H$_2$S on the fluorinated (0001) surface of wurtzite ZnO, bridging F density 5.6 nm⁻², coverage 0.92 per nm², reacted: split into SH (on Zn) and H (on F), 1 S-H bond opened | r2SCAN+rVV10 (remark: not checked against measurements; the slab has an unscreened polarization field; other products may be lower) | reactive adsorption energy from the gas (negative if exothermic): -1.06 eV
ZnEt2 adsorbed on fluorinated rutile TiO2(110), with 5.2 terminal F and 5.2 bridging F per nm², coverage 0.87 per nm², reacted: its Zn on 2 F and 1 O, rearranged, and in the adsorbate 1 Zn-C bond opened and 1 Zn-H and 1 C-C bonds formed | HSE06-D3//r2SCAN+rVV10 (remark: not checked against measurements; depends on the slab's thickness; the surface is metastable, as it has a lower form; other products may be lower) | reactive adsorption energy from the gas (negative if exothermic): -2.38 eV
MeSH adsorbed on bare RuAl(110), coverage 1.00 per nm², reacted: split into CH3S (on Ru) and H (on Ru), 1 S-H bond opened | rev-vdW-DF2 (remark: the same calculation in r2SCAN+rVV10 missed its lab check; other products may be lower) | reactive adsorption energy from the gas (negative if exothermic): -2.77 eV
CF$_3$COOH on am-Al$_2$O$_3$ with a surface OH concentration of 7.2×10¹⁴ cm⁻², coverage 0.90 per nm², reacted: split into C2O2F3 (on Al) and H (on O), 1 O-H bond opened | RPBE-D3//r2SCAN+rVV10 (remark: not checked against measurements; one small patch, and a learned potential made the glass; the surface is metastable, as it has a lower form; other products may be lower) | reactive adsorption energy from the gas (negative if exothermic): -1.40 eV